r2SCAN+rVV10 predicts that polar orthorhombic (Pca21) HfO2 with In on 12.5% of the cation sites and Ta on 12.5% of the cation sites (stress-free, one quasi-random Hf24In4Ta4O64 cell, uniform polarization reversal with oxygen crossing the cation planes, through Pbcm) has a volume per cation at the transition state of 32.40 Å^3 and a calculated bandgap energy (at the transition state) of 4.10 eV.
r2SCAN+rVV10 gives ZrO$_{2}$:Sc (Pca2₁, 6.25% cation-site substitution, 1.56% of O sites vacant for charge balance) ((001) epitaxial film, biaxial strain of +2%, alloy modelled by one Zr$_{30}$Sc$_{2}$O$_{63}$ SQS, spatially uniform switching by oxygen transit through the metal planes, via Pbcm) a volume per cation at the transition state of 33.80 Å^3 and a calculated bandgap energy (at the transition state) of 3.42 eV.
r2SCAN+rVV10 predicts that GaN (wurtzite), Be content 8.33% and Si content 8.33% of cation sites (zero pressure, one Ga$_{40}$Be$_{4}$Si$_{4}$N$_{48}$ SQS) has a volume per cation site of 21.61 Å^3, a ratio of lattice constants c/a of 1.629 and an average internal structural parameter u of 0.3773.
r2SCAN+rVV10 predicts that (Y, Nb):HfO$_{2}$, antipolar orthorhombic Pbca, Y/(all cations) = 12.5%, Nb/(all cations) = 12.5% (zero pressure, one Hf$_{24}$Y$_{4}$Nb$_{4}$O$_{64}$ SQS) has a volume per cation site of 33.27 Å^3.
r2SCAN+rVV10 predicts that the tetragonal (P42/nmc) phase of ZrO$_{2}$ doped with Mg on 9.38% of cation sites, with 4.69% of the O sites vacant for charge compensation (zero pressure, one Zr$_{29}$Mg$_{3}$O$_{61}$ SQS) has a volume per cation site of 33.00 Å^3.
r2SCAN+rVV10 predicts that Al,Ce-codoped t-ZrO$_{2}$ (P42/nmc) with 6.25% Al and 3.12% Ce on the cation sublattice and 1.56% of O sites vacant for charge compensation (zero pressure, one Zr$_{29}$Al$_{2}$CeO$_{63}$ SQS) has a volume per cation site of 33.78 Å^3.
r2SCAN+rVV10 gives polar orthorhombic (Pca21) HfO2 with Gd on 6.25% of the cation sites, Sc on 6.25% of the cation sites and compensating vacancies on 3.12% of the O sites (stress-free, one quasi-random Hf28Gd2Sc2O62 cell, uniform polarization reversal with oxygen crossing the cation planes, through Pbcm) (remark: 4f levels left out) a volume per cation at the transition state of 32.93 Å^3 and a calculated bandgap energy (at the transition state) of 3.85 eV.
r2SCAN+rVV10 gives wurtzite ZnO with Ca on 8.33% of the cation sites ((0001) film at -1% biaxial strain, one quasi-random Zn44Ca4O48 cell) a volume per cation site of 23.93 Å^3, a ratio of lattice constants c/a of 1.627, an average internal structural parameter u of 0.3774 and a σ$_{∥}$ (mean in-plane stress, tensile positive) of -1.9 GPa.
r2SCAN+rVV10 predicts that Ce-doped polar orthorhombic HfO$_{2}$ (Pca2₁) with Ce on 12.5% of cation sites ((111) film, equibiaxial strain 0%, one SQS realization, cell contents Hf$_{28}$Ce$_{4}$O$_{64}$) has a volume per cation site of 34.18 Å^3, a mean polar displacement of the anions from their fluorite sites of 0.267 Å and a σ$_{∥}$ (mean in-plane stress, tensile positive) of 0.4 GPa.
r2SCAN+rVV10 predicts that B3-type GaN with cation-site occupancies of 8.33% Mg and 8.33% Hf (zero pressure, one Ga$_{40}$Mg$_{4}$Hf$_{4}$N$_{48}$ SQS) has a volume per cation site of 23.44 Å^3.
r2SCAN+rVV10 predicts that the tetragonal (P42/nmc) phase of HfO$_{2}$ doped with Sc on 6.25% of cation sites, with 1.56% of the O sites vacant for charge compensation (epitaxial constraint: polar phase (001), biaxial strain -3%, orientation of lowest energy for this phase, 1 SQS, Hf$_{30}$Sc$_{2}$O$_{63}$) has a volume per cation site of 32.06 Å^3 and a σ$_{∥}$ (mean in-plane stress, tensile positive) of -9.7 GPa.
r2SCAN+rVV10 gives HfO$_{2}$:Mg (Pca2₁, 3.12% cation-site substitution, 1.56% of O sites vacant for charge balance) (zero stress, single Hf$_{31}$MgO$_{63}$ SQS, homogeneous polarization switching via Pbcm, O ions crossing the cation planes) a volume per cation at the transition state of 32.41 Å^3 and a calculated bandgap energy (at the transition state) of 3.94 eV.
r2SCAN+rVV10 predicts that wurtzite Al0.67Sc0.33N with Be on 4.17% of the cation sites and O on 4.17% of the anion sites (stress-free, one quasi-random Al30Sc16Be2N46O2 cell, lowest unconstrained path found for polarization reversal in 48 formula units) has a volume per cation at the transition state of 23.17 Å^3, a transition-state c/a ratio of 1.519 and a calculated bandgap energy (at the transition state) of 3.31 eV.
r2SCAN+rVV10 predicts that La/Nb co-doped tetragonal HfO$_{2}$ (P42/nmc) with 12.5% La and 12.5% Nb on the cation sites (zero pressure, one Hf$_{24}$La$_{4}$Nb$_{4}$O$_{64}$ SQS) has a volume per cation site of 34.44 Å^3.
r2SCAN+rVV10 predicts that ZrO$_{2}$:Y (Pca2₁, 6.25% cation-site substitution, 1.56% of O sites vacant for charge balance) ((111) film, equibiaxial strain -1%, one SQS realization, cell contents Zr$_{30}$Y$_{2}$O$_{63}$) has a volume per cation site of 33.90 Å^3, a mean polar displacement of the anions from their fluorite sites of 0.274 Å and a σ$_{∥}$ (mean in-plane stress, tensile positive) of -3.5 GPa.
r2SCAN+rVV10 predicts that zincblende Al$_{0.67}$Sc$_{0.33}$N with 8.33% B cation substitution (zero pressure, one Al$_{28}$Sc$_{16}$B$_{4}$N$_{48}$ SQS) has a volume per cation site of 22.64 Å^3.